Compound  Symmetry  System  Method  Remark  Result  experiment
Sm3Si6N11  P4bm, no. 100  -  DFT-r2SCAN  -  E_f -1.5 eV atom⁻¹  -
CaGa2O4  Pna2_1, no. 33  -  DFT-HSE06  -  computed Eg (direct) 4.84 eV; computed electronic band gap Eg with SOC included 4.83 eV  -
La2Y2O5  R-3m, no. 166  -  r2SCAN, for the best-conducting or the mean polarisation  -  lowest plasmon energy for the electric field along the most conductive direction or averaged over directions 2.34 eV  -
TlCa2SbO6  P2_1/c, no. 14  -  DFT-HSE06  -  computed band gap 2.8 eV  -
GaSiCN  R3m, no. 160  temperature: 300, grain: 20  Boltzmann equation in the hybrid HSE06  -  direction-averaged lattice thermal conductivity κ_lat at 300 K from the HSE06 phonon BTE 168.64 W m-1 K-1; κL along the lowest-κ direction at 300 K (HSE06, BTE) 138.68 W m-1 K-1; lattice thermal conductivity anisotropy ratio κ_max/κ_min at 300 K (BTE, HSE06) 1.32; phonon ⟨Γ/ω⟩ at 300 K (HSE06, BTE) 0.27 %; ratio of coherences' conductivity κC to total lattice thermal conductivity at 300 K (Boltzmann equation, HSE06) 0.22 %; HSE06 mean lattice thermal conductivity κ_lat at 300 K including boundary scattering in 20 nm grains 19.7 W m-1 K-1  -
Be2Mn2Al3Rh5Se16  P2  -  DFT-r2SCAN  -  min. mode Gruneisen parameter at Γ (wavenumbers over 50 cm⁻¹) -0.19; mode Grüneisen parameter of the highest-frequency zone-center phonon 2.17; dω/dP of the highest-frequency Γ-point mode 10.72 cm⁻¹ per GPa; maximum phonon frequency ω_max at the Gamma point (no NAC) 424 1/cm; pressure slope dν/dP of the highest-wavenumber Raman band 10.72 cm⁻¹ per GPa; hydrostatic bulk modulus 86 GPa  -
2H-SiC  P6_3mc, no. 186  -  DFT-r2SCAN  -  lattice contribution to the thermal conductivity at 300 K, maximized over direction (Boltzmann equation, r2SCAN functional) 501.60 W m-1 K-1  -
NbCd4  I4/mmm, no. 139  -  DFT-r2SCAN  -  rms electron velocity at the Fermi level 7.23 10⁵ m/s; plasma frequency along the a axis 5.35 eV; b-axis plasma frequency 5.35 eV; ωp,c 4.94 eV  -
NaLa2BiSeS  R3m, no. 160  -  r2SCAN with the gap of HSE06, with independent particles  -  k_film(248 nm) 1.33; film refractive index at 248 nm 2.76  -
Sm4MgRh  F-43m, no. 216  -  DFT-r2SCAN  -  E_f -0.4 eV atom⁻¹  -
Y3Au3Sb4  I-43d, no. 220  -  r2SCAN+rVV10  -  G 45 GPa; Young modulus 117 GPa  -
LiMgPt6  Fm-3m, no. 225  -  DFT-r2SCAN  -  volumetric mass density 16.91 g cm⁻³; signed distance to the hull of all other phases (positive above) 19 meV/atom; cohesive energy of the solid 5.19 eV atom⁻¹; DOS at the Fermi level 0.73 per eV per atom  -
Al6TeO12(11-23) slab  R-3, no. 148  -  DFT-r2SCAN  -  surface energy γ 1.7 J m-2  -
ScVB4  P6/mmm  spin-orbit: if heavy  DFT-r2SCAN  -  r2SCAN resistivity of a square wire of width 8 nm at 300 K, including any spin-orbit correction 23.5 micro-ohm cm  -
MgSn(BO3)2  R-3, no. 148  -  DFT-HSE06  -  magnetic moment 0.0 μB/atom  -
Sr3TiGeO7  I4mm, no. 107  -  r2SCAN, of the electrons alone, at long wavelengths  -  double refraction 0.046; refractive index 2.095  -
CaTiO3(10-14) slab  R3c, no. 161  -  DFT-r2SCAN  may be polar  surface energy γ 1.6 J m-2  -
CaBiSiS4  P4/nnc  -  DFT-r2SCAN  -  volumetric mass density 3.34 g cm⁻³; signed distance to the hull of all other phases (positive above) 166 meV/atom; cohesive energy of the solid 3.96 eV atom⁻¹  -
WO3  Aea2, no. 41  temperature: 300  DFT-r2SCAN  -  phonon thermal conductivity along the c axis at 300 K from r2SCAN Boltzmann transport calculations 2.98 W m-1 K-1  -
TiWMoO8  P2_1, no. 4  -  DD-r2SCANH with spin-orbit coupling  -  computed band gap 3.2 eV  -
Pd2Zn  I4/mmm  spin-orbit: if heavy  DFT-r2SCAN  -  lowest principal value of ρe-ph at 300 K from r2SCAN with any correction for spin-orbit interaction 2.56 micro-ohm cm; ratio of worst-direction to best-direction resistivity in r2SCAN, after any SOC correction 1.22; r2SCAN Ziman electron-phonon resistivity at 77 K, SOC-corrected where applicable 0.47 micro-ohm cm; temperature coefficient of the phonon-limited resistivity at 300 K (r2SCAN, with any spin-orbit correction) 0.355 % per K; τ_Drude (300 K, r2SCAN, SOC-corrected where applicable) 38.8 fs; unscreened free-carrier plasma energy (r2SCAN meta-GGA, any SOC correction included) 6.80 eV  -
bixbyite Al2O3  -  -  DFT-HSE06  -  computed band gap 7.4 eV  Al2O3 (phase not stated): band gap 9.1 eV (single crystal, from linear temperature dependence to 0 K, VUV reflectance)
Cu2CdTiSe4  Pmn2_1, no. 31  -  HSEsol  without LO-TO splitting  maximum zone-center phonon frequency (no LO-TO splitting) 348 1/cm  -
PtB(01-11) slab  P-3m1, no. 164  -  DFT-r2SCAN  -  vacuum work function 5.0 eV  -
Cs2TlAs4P3(1 1 1) slab  Cc, no. 9  -  r2SCAN+rVV10  -  surface energy γ 0.2 J m-2  -
Mn5Sn7(1 0 0) slab  I4mm, no. 107  -  DFT-r2SCAN  -  surface energy γ 0.7 J m-2  -
Sm3Bi4  P4/nmm  -  r2SCAN+rVV10  -  volumetric mass density 9.56 g cm⁻³; signed distance to the hull of all other phases (positive above) 62 meV/atom; DOS at the Fermi level 0.46 per eV per atom  -
LaAl4Sb5  P3m1, no. 156  -  DFT-r2SCAN  -  magnetic moment 0.0 μB/atom  -
alpha-GeS  -  -  r2SCAN+D4  -  E_f -0.3 eV atom⁻¹  formation enthalpy -69 kJ/mol, or -0.358 eV/atom (298 K)
Sn2Sb  R-3m  -  G₀W₀@r2SCAN  -  G0W0 quasiparticle lifetime of electrons 2 eV above the Fermi level 16.2 fs; inelastic mean free path of electrons at 2 eV from one-shot GW 9.9 nm; inelastic mean free path of electrons at 5 eV from one-shot GW 1.9 nm; G0W0 hole lifetime at 2 eV 17.2 fs; G0W0 hole inelastic mean free path at 2 eV 9.6 nm  -
Gd3BiO3  C2/m, no. 12  -  DFT-r2SCAN  -  mean free path above which phonons carry half of the heat at 300 K (Boltzmann transport, r²SCAN) 26.7 nm; four-phonon contribution to the total scattering rate of heat-carrying phonons at 300 K (BTE, r2SCAN) 9.5 %  -
ZrMo2O8  P-3m1  -  DFT-r2SCAN  -  r2SCAN electronic dielectric constant 3.62  -